Relaxed structures from a DFT study of Si on Au's site at the 1/2⟨110⟩ 60° dislocation in Au (Fm-3m)

They can include metastable forms and reference structures, such as a clean host or a free molecule. Learned potentials proposed many of the starting structures, and made any amorphous part.

The defect in the dipole's cell (Au629Si), relaxed in PBEsol with the first 420 atoms held:
630
Lattice="43.9403 0 -0.7218 1.2405 28.2963 0.7132 0 0 8.6613" pbc="T T T"
Au 20.598 1.246 -0.286
Au 22.343 3.484 -0.265
Au 42.462 10.467 -0.264
Au 44.093 12.923 -0.321
Au 29.203 5.614 -0.243
Au 34.266 5.583 -0.192
Au 24.117 5.735 -0.234
Au 30.933 7.942 -0.177
Au 25.957 8.037 -0.189
Au 40.888 8.031 -0.162
Au 37.557 10.347 -0.157
Au 39.202 12.779 -0.186
Au 41.219 1.049 -0.068
Au 39.33 5.637 -0.109
Au 35.922 7.942 -0.146
Au 32.637 10.303 -0.128
Au 27.719 10.375 -0.126
Au 42.842 3.41 -0.025
Au 24.541 12.894 -0.036
Au 21.354 15.452 0.074
Au 19.93 20.302 0.224
Au 3.418 10.666 0.269
Au 1.867 8.208 0.388
Au 1.799 15.387 0.369
Au 20.11 27.293 0.397
Au 0.494 5.775 0.713
Au 44.384 24.811 0.692
Au 2.457 1.239 0.805
Au 4.097 3.591 0.917
Au 7.662 1.351 1.085
Au 18.012 1.334 1.193
Au 12.848 1.4 1.218
Au 19.751 3.582 1.217
Au 26.666 5.664 1.198
Au 21.545 5.822 1.233
Au 5.761 5.899 1.224
Au 43.357 8.107 1.224
Au 40.011 10.398 1.245
Au 41.647 12.837 1.196
Au 43.294 15.285 1.17
Au 9.334 3.659 1.262
Au 14.542 3.7 1.284
Au 36.798 5.597 1.295
Au 16.305 5.97 1.303
Au 33.429 7.931 1.283
Au 28.44 7.978 1.257
Au 38.409 7.977 1.301
Au 23.492 8.119 1.263
Au 18.646 8.322 1.307
Au 30.175 10.324 1.317
Au 35.1 10.313 1.308
Au 25.274 10.454 1.323
Au 43.805 1.14 1.448
Au 40.27 3.332 1.357
Au 41.872 5.698 1.374
Au 11.007 5.981 1.366
Au 9.122 8.33 1.445
Au 13.89 8.419 1.369
Au 20.42 10.669 1.357
Au 15.572 10.831 1.417
Au 22.11 13.006 1.426
Au 10.721 10.801 1.496
Au 12.356 13.234 1.533
Au 17.24 13.196 1.471
Au 18.917 15.545 1.533
Au 4.005 22.616 1.545
Au 2.067 27.171 1.468
Au 5.866 10.718 1.619
Au 7.485 13.149 1.627
Au 9.132 15.587 1.625
Au 14.023 15.634 1.564
Au 20.619 17.889 1.6
Au 10.79 18.008 1.618
Au 15.715 18.008 1.606
Au 7.477 20.34 1.625
Au 12.456 20.394 1.639
Au 9.081 22.722 1.625
Au 5.604 24.982 1.56
Au 7.237 27.334 1.633
Au 4.296 8.295 1.67
Au 4.246 15.476 1.737
Au 5.88 17.917 1.686
Au 2.531 20.204 1.712
Au 17.445 20.357 1.665
Au 14.144 22.739 1.703
Au 19.211 22.674 1.725
Au 10.732 25.063 1.705
Au 0.971 10.565 1.813
Au 2.598 13.026 1.765
Au 0.98 17.745 1.847
Au 20.953 24.951 1.775
Au 15.841 25.058 1.786
Au 12.407 27.382 1.825
Au 17.54 27.356 1.858
Au 43.414 27.073 2.108
Au 1.488 3.501 2.22
Au 3.093 5.848 2.314
Au 5.052 1.319 2.366
Au 20.598 1.246 2.601
Au 10.262 1.38 2.627
Au 22.343 3.484 2.622
Au 6.723 3.623 2.591
Au 29.203 5.614 2.644
Au 42.462 10.467 2.623
Au 44.093 12.923 2.566
Au 44.024 20.101 2.555
Au 15.429 1.388 2.66
Au 11.938 3.695 2.737
Au 17.148 3.66 2.698
Au 34.266 5.583 2.695
Au 24.117 5.735 2.653
Au 18.942 5.908 2.709
Au 30.933 7.942 2.711
Au 35.922 7.942 2.741
Au 25.957 8.037 2.698
Au 40.888 8.031 2.725
Au 21.054 8.219 2.725
Au 37.557 10.347 2.73
Au 39.202 12.779 2.701
Au 41.219 1.049 2.819
Au 39.33 5.637 2.779
Au 8.383 5.939 2.796
Au 13.651 5.997 2.784
Au 11.514 8.386 2.846
Au 16.263 8.397 2.781
Au 32.637 10.303 2.759
Au 27.719 10.375 2.761
Au 22.843 10.556 2.78
Au 17.998 10.77 2.828
Au 42.842 3.41 2.863
Au 13.146 10.839 2.897
Au 24.541 12.894 2.851
Au 19.678 13.114 2.891
Au 14.798 13.238 2.943
Au 1.439 22.538 2.922
Au 3.031 24.902 2.941
Au 6.713 8.3 2.967
Au 8.297 10.752 2.992
Au 9.92 13.196 3.019
Au 21.354 15.452 2.961
Au 11.576 15.624 3.033
Au 16.472 15.608 2.99
Au 18.173 17.963 3.049
Au 6.548 22.679 3.028
Au 4.653 27.264 2.984
Au 5.044 13.1 3.134
Au 6.69 15.538 3.118
Au 8.333 17.971 3.086
Au 13.252 18.023 3.052
Au 4.998 20.283 3.091
Au 19.93 20.302 3.111
Au 9.963 20.378 3.069
Au 14.952 20.387 3.098
Au 11.613 22.74 3.112
Au 8.168 25.039 3.072
Au 3.418 10.666 3.156
Au 3.428 17.845 3.199
Au 16.676 22.719 3.165
Au 18.393 25.019 3.232
Au 13.289 25.069 3.204
Au 9.827 27.364 3.191
Au 1.867 8.208 3.275
Au 1.799 15.387 3.256
Au 20.11 27.293 3.284
Au 14.975 27.384 3.3
Au 0.494 5.775 3.6
Au 44.384 24.811 3.579
Au 2.457 1.239 3.692
Au 4.097 3.591 3.804
Au 7.662 1.351 3.972
Au 18.012 1.334 4.08
Au 12.848 1.4 4.105
Au 19.751 3.582 4.104
Au 9.334 3.659 4.149
Au 26.666 5.664 4.085
Au 21.545 5.822 4.12
Au 5.761 5.899 4.111
Au 28.44 7.978 4.144
Au 43.357 8.107 4.111
Au 40.011 10.398 4.132
Au 41.647 12.837 4.083
Au 43.294 15.285 4.057
Au 40.27 3.332 4.244
Au 14.542 3.7 4.171
Au 36.798 5.597 4.182
Au 16.305 5.97 4.191
Au 33.429 7.931 4.17
Au 38.409 7.977 4.188
Au 23.492 8.119 4.15
Au 18.646 8.322 4.194
Au 30.175 10.324 4.204
Au 35.1 10.313 4.195
Au 25.274 10.454 4.21
Au 20.42 10.669 4.245
Au 43.805 1.14 4.335
Au 41.872 5.698 4.261
Au 11.007 5.981 4.253
Au 9.122 8.33 4.332
Au 13.89 8.419 4.257
Au 15.572 10.831 4.304
Au 22.11 13.006 4.313
Au 10.721 10.801 4.383
Au 12.356 13.234 4.42
Au 17.24 13.196 4.358
Au 18.917 15.545 4.42
Au 4.005 22.616 4.433
Au 5.604 24.982 4.447
Au 2.067 27.171 4.355
Au 5.866 10.718 4.506
Au 7.485 13.149 4.514
Au 9.132 15.587 4.512
Au 14.023 15.634 4.451
Au 20.619 17.889 4.487
Au 10.79 18.008 4.505
Au 15.715 18.008 4.493
Au 7.477 20.34 4.512
Au 12.456 20.394 4.526
Au 9.081 22.722 4.512
Au 7.237 27.334 4.52
Au 4.296 8.295 4.557
Au 4.246 15.476 4.624
Au 5.88 17.917 4.573
Au 2.531 20.204 4.599
Au 17.445 20.357 4.552
Au 14.144 22.739 4.59
Au 19.211 22.674 4.612
Au 10.732 25.063 4.592
Au 0.971 10.565 4.7
Au 2.598 13.026 4.652
Au 0.98 17.745 4.734
Au 20.953 24.951 4.662
Au 15.841 25.058 4.673
Au 12.407 27.382 4.712
Au 17.54 27.356 4.746
Au 43.414 27.073 4.996
Au 1.488 3.501 5.107
Au 3.093 5.848 5.201
Au 5.052 1.319 5.253
Au 44.024 20.101 5.442
Au 20.598 1.246 5.488
Au 10.262 1.38 5.514
Au 15.429 1.388 5.547
Au 22.343 3.484 5.51
Au 6.723 3.623 5.478
Au 29.203 5.614 5.531
Au 24.117 5.735 5.54
Au 42.462 10.467 5.51
Au 44.093 12.923 5.453
Au 11.938 3.695 5.624
Au 17.148 3.66 5.586
Au 34.266 5.583 5.582
Au 18.942 5.908 5.596
Au 30.933 7.942 5.598
Au 35.922 7.942 5.628
Au 25.957 8.037 5.586
Au 40.888 8.031 5.612
Au 21.054 8.219 5.612
Au 32.637 10.303 5.647
Au 37.557 10.347 5.617
Au 27.719 10.375 5.648
Au 39.202 12.779 5.588
Au 41.219 1.049 5.706
Au 39.33 5.637 5.666
Au 8.383 5.94 5.683
Au 13.651 5.997 5.671
Au 11.514 8.386 5.733
Au 16.263 8.397 5.668
Au 22.843 10.556 5.667
Au 17.998 10.77 5.715
Au 24.541 12.894 5.738
Au 42.842 3.41 5.75
Au 13.145 10.839 5.784
Au 19.678 13.114 5.778
Au 14.798 13.238 5.83
Au 21.354 15.452 5.848
Au 1.439 22.538 5.809
Au 3.031 24.902 5.828
Au 6.713 8.3 5.855
Au 8.297 10.752 5.879
Au 9.92 13.196 5.906
Au 11.576 15.624 5.92
Au 16.472 15.608 5.877
Au 13.252 18.023 5.939
Au 18.173 17.963 5.936
Au 6.548 22.679 5.916
Au 4.653 27.264 5.871
Au 3.418 10.666 6.043
Au 5.044 13.1 6.021
Au 6.69 15.538 6.005
Au 8.333 17.971 5.973
Au 4.998 20.283 5.978
Au 19.93 20.302 5.998
Au 9.963 20.378 5.956
Au 14.952 20.387 5.985
Au 11.613 22.74 5.999
Au 8.168 25.039 5.959
Au 1.799 15.387 6.143
Au 3.428 17.845 6.086
Au 16.676 22.719 6.052
Au 18.393 25.019 6.119
Au 13.289 25.069 6.091
Au 9.827 27.364 6.078
Au 1.867 8.208 6.162
Au 20.11 27.293 6.171
Au 14.975 27.384 6.187
Au 0.494 5.775 6.487
Au 44.384 24.811 6.466
Au 2.457 1.239 6.579
Au 4.097 3.591 6.692
Au 7.662 1.351 6.859
Au 43.294 15.285 6.944
Au 18.012 1.334 6.968
Au 12.848 1.4 6.992
Au 19.751 3.582 6.991
Au 9.334 3.659 7.037
Au 26.666 5.664 6.973
Au 21.545 5.822 7.007
Au 5.761 5.899 6.998
Au 28.44 7.978 7.031
Au 23.492 8.119 7.038
Au 43.357 8.107 6.999
Au 40.011 10.398 7.019
Au 41.647 12.837 6.971
Au 40.27 3.332 7.131
Au 14.542 3.7 7.058
Au 36.798 5.597 7.069
Au 41.872 5.698 7.149
Au 11.007 5.981 7.14
Au 16.305 5.97 7.078
Au 33.429 7.931 7.057
Au 38.409 7.977 7.075
Au 18.646 8.322 7.081
Au 13.89 8.419 7.144
Au 30.175 10.324 7.091
Au 35.1 10.313 7.083
Au 25.274 10.454 7.098
Au 20.42 10.669 7.131
Au 43.805 1.14 7.223
Au 9.122 8.33 7.219
Au 15.572 10.831 7.191
Au 22.11 13.006 7.2
Au 17.24 13.196 7.245
Au 2.067 27.171 7.242
Au 10.721 10.801 7.27
Au 12.356 13.234 7.307
Au 18.917 15.545 7.307
Au 14.023 15.634 7.338
Au 4.005 22.616 7.32
Au 5.604 24.982 7.334
Au 4.296 8.295 7.444
Au 5.866 10.718 7.393
Au 7.485 13.149 7.402
Au 9.132 15.587 7.399
Au 20.619 17.889 7.374
Au 10.79 18.008 7.392
Au 15.715 18.008 7.38
Au 7.477 20.34 7.399
Au 12.456 20.394 7.413
Au 17.445 20.357 7.439
Au 9.081 22.722 7.399
Au 7.237 27.334 7.407
Au 2.598 13.026 7.539
Au 4.246 15.476 7.511
Au 5.88 17.917 7.461
Au 2.531 20.204 7.486
Au 14.144 22.739 7.477
Au 19.211 22.674 7.499
Au 20.953 24.951 7.549
Au 10.732 25.063 7.479
Au 0.971 10.565 7.586
Au 0.98 17.745 7.621
Au 15.841 25.058 7.56
Au 12.407 27.382 7.599
Au 17.54 27.356 7.633
Au 43.414 27.073 7.883
Au 1.488 3.502 7.994
Au 5.052 1.319 8.14
Au 3.093 5.848 8.088
Au 44.024 20.101 8.33
Au 10.262 1.38 8.401
Au 15.429 1.388 8.434
Au 6.723 3.623 8.365
Au 11.938 3.695 8.511
Au 17.148 3.66 8.472
Au 18.942 5.908 8.483
Au 21.054 8.219 8.499
Au 8.383 5.939 8.569
Au 13.651 5.997 8.558
Au 11.514 8.386 8.62
Au 16.263 8.397 8.555
Au 22.843 10.556 8.554
Au 17.998 10.77 8.602
Au 6.713 8.3 8.741
Au 13.146 10.839 8.671
Au 19.678 13.114 8.665
Au 14.798 13.238 8.717
Au 1.439 22.538 8.695
Au 3.031 24.902 8.715
Au 8.297 10.752 8.766
Au 9.92 13.196 8.793
Au 11.576 15.624 8.807
Au 16.472 15.608 8.764
Au 13.252 18.023 8.826
Au 18.173 17.963 8.823
Au 9.963 20.378 8.843
Au 6.548 22.679 8.802
Au 8.168 25.039 8.846
Au 4.653 27.264 8.757
Au 5.044 13.1 8.908
Au 6.69 15.538 8.892
Au 8.333 17.971 8.86
Au 4.998 20.283 8.865
Au 14.952 20.387 8.872
Au 11.613 22.74 8.886
Au 16.676 22.719 8.939
Au 3.428 17.845 8.973
Au 18.393 25.019 9.006
Au 13.289 25.069 8.977
Au 9.827 27.364 8.965
Au 14.975 27.384 9.074
Au 30.893 0.929 -0.356
Au 25.763 1.05 -0.335
Au 36.047 0.965 -0.269
Au 27.486 3.315 -0.293
Au 32.582 3.251 -0.278
Au 37.706 3.284 -0.154
Au 40.848 15.214 -0.202
Au 42.472 17.646 -0.221
Au 29.421 12.726 -0.063
Au 34.316 12.695 -0.105
Au 35.974 15.114 -0.092
Au 37.594 17.565 -0.064
Au 31.096 15.087 -0.012
Au 26.217 15.228 0.034
Au 32.752 17.467 0.044
Au 39.178 20.013 -0.035
Au 27.902 17.562 0.094
Au 23.056 17.788 0.142
Au 29.644 19.905 0.132
Au 34.389 19.868 0.08
Au 37.505 22.377 0.13
Si 32.521 22.648 0.066
Au 24.85 20.12 0.195
Au 26.861 22.422 0.216
Au 33.996 24.653 0.217
Au 21.75 22.602 0.271
Au 28.664 24.666 0.271
Au 39.162 24.697 0.329
Au 23.517 24.863 0.303
Au 30.436 26.911 0.348
Au 35.624 26.955 0.306
Au 25.267 27.104 0.334
Au 40.823 27.003 0.546
Au 42.776 22.467 0.58
Au 33.456 0.935 1.104
Au 28.337 0.967 1.1
Au 23.183 1.147 1.124
Au 30.036 3.268 1.147
Au 35.138 3.259 1.215
Au 24.922 3.392 1.16
Au 31.735 5.586 1.22
Au 38.637 0.99 1.284
Au 36.761 12.729 1.304
Au 38.409 15.167 1.302
Au 40.027 17.596 1.312
Au 41.596 20.018 1.267
Au 31.869 12.695 1.364
Au 26.978 12.795 1.393
Au 33.537 15.091 1.398
Au 35.177 17.501 1.437
Au 32.007 20.65 1.396
Au 28.657 15.146 1.454
Au 23.786 15.342 1.499
Au 30.348 17.539 1.497
Au 36.761 19.993 1.491
Au 25.485 17.679 1.564
Au 27.276 20.024 1.618
Au 29.5 22.345 1.627
Au 34.851 22.338 1.57
Au 22.402 20.218 1.657
Au 40.127 22.415 1.695
Au 24.307 22.518 1.69
Au 31.38 24.471 1.719
Au 36.572 24.663 1.672
Au 26.097 24.768 1.718
Au 33.005 26.9 1.738
Au 27.854 27.005 1.768
Au 38.221 26.976 1.839
Au 22.686 27.205 1.809
Au 41.777 24.729 1.986
Au 30.894 0.933 2.53
Au 36.047 0.964 2.618
Au 25.765 1.052 2.551
Au 27.486 3.316 2.592
Au 32.584 3.252 2.61
Au 37.705 3.283 2.734
Au 40.849 15.213 2.686
Au 42.473 17.646 2.666
Au 29.424 12.735 2.821
Au 34.316 12.699 2.781
Au 35.977 15.118 2.797
Au 37.598 17.565 2.822
Au 31.102 15.122 2.864
Au 26.219 15.232 2.92
Au 32.738 17.565 2.881
Au 34.315 19.942 2.934
Au 39.176 20.013 2.851
Au 27.912 17.574 2.976
Au 23.057 17.789 3.029
Au 29.713 19.918 2.988
Au 37.522 22.376 3.01
Au 24.854 20.125 3.081
Au 26.89 22.437 3.104
Au 33.983 24.646 3.125
Au 28.726 24.667 3.137
Au 21.75 22.602 3.155
Au 39.165 24.699 3.218
Au 23.519 24.865 3.19
Au 30.448 26.916 3.195
Au 35.625 26.951 3.191
Au 25.268 27.107 3.221
Au 32.252 22.437 3.445
Au 40.821 27.004 3.434
Au 42.778 22.467 3.467
Au 33.462 0.936 3.991
Au 28.334 0.976 3.983
Au 23.184 1.148 4.011
Au 30.037 3.269 4.035
Au 24.923 3.392 4.048
Au 35.139 3.258 4.103
Au 31.735 5.587 4.107
Au 38.632 0.989 4.172
Au 31.869 12.702 4.244
Au 36.761 12.73 4.191
Au 38.41 15.168 4.19
Au 40.027 17.596 4.2
Au 41.596 20.019 4.153
Au 26.977 12.796 4.278
Au 28.655 15.142 4.338
Au 33.538 15.098 4.269
Au 35.165 17.532 4.305
Au 23.786 15.342 4.385
Au 30.333 17.501 4.386
Au 25.485 17.678 4.448
Au 36.75 19.982 4.356
Au 32.016 19.898 4.452
Au 27.285 20.018 4.483
Au 22.401 20.218 4.542
Au 29.52 22.342 4.515
Au 34.952 22.328 4.458
Au 40.126 22.415 4.583
Au 24.295 22.518 4.573
Au 36.566 24.668 4.56
Au 26.101 24.769 4.596
Au 33.018 26.919 4.624
Au 27.857 27.007 4.644
Au 31.27 24.672 4.69
Au 38.212 26.976 4.728
Au 22.685 27.206 4.696
Au 41.777 24.729 4.873
Au 30.893 0.934 5.42
Au 25.766 1.048 5.437
Au 36.036 0.955 5.507
Au 27.486 3.316 5.481
Au 32.583 3.252 5.496
Au 37.702 3.28 5.621
Au 40.848 15.214 5.573
Au 42.472 17.646 5.554
Au 29.42 12.723 5.707
Au 34.316 12.693 5.664
Au 35.972 15.125 5.677
Au 37.592 17.566 5.706
Au 39.173 20.012 5.731
Au 31.095 15.083 5.752
Au 26.217 15.229 5.806
Au 32.759 17.454 5.783
Au 27.905 17.565 5.862
Au 23.056 17.788 5.916
Au 29.652 19.923 5.91
Au 34.379 19.934 5.856
Au 37.515 22.375 5.909
Au 24.848 20.12 5.961
Au 26.854 22.421 5.971
Au 21.746 22.601 6.044
Au 33.927 24.605 5.969
Au 28.665 24.673 6.028
Au 39.162 24.698 6.105
Au 23.515 24.863 6.076
Au 35.597 26.933 6.082
Au 30.413 26.952 6.117
Au 25.268 27.104 6.106
Au 32.124 22.309 6.252
Au 40.82 27.003 6.321
Au 42.776 22.467 6.355
Au 33.454 0.935 6.878
Au 28.331 0.972 6.88
Au 23.185 1.147 6.898
Au 30.036 3.268 6.923
Au 24.923 3.391 6.934
Au 35.136 3.258 6.989
Au 31.735 5.586 6.994
Au 41.593 20.018 7.04
Au 38.634 0.988 7.058
Au 31.868 12.689 7.135
Au 36.76 12.731 7.076
Au 38.407 15.167 7.075
Au 40.023 17.597 7.086
Au 26.976 12.793 7.166
Au 28.651 15.131 7.227
Au 33.538 15.071 7.162
Au 35.173 17.5 7.198
Au 23.786 15.342 7.273
Au 30.324 17.47 7.279
Au 25.483 17.677 7.336
Au 32.015 19.797 7.347
Au 36.774 19.983 7.255
Au 34.884 22.321 7.346
Au 27.258 20.015 7.378
Au 22.401 20.217 7.431
Au 29.404 22.333 7.401
Au 36.559 24.664 7.436
Au 40.12 22.414 7.469
Au 24.294 22.513 7.462
Au 26.087 24.762 7.485
Au 33.005 26.902 7.505
Au 27.844 27.005 7.543
Au 31.235 24.606 7.56
Au 38.214 26.974 7.613
Au 22.686 27.205 7.583
Au 41.776 24.728 7.76
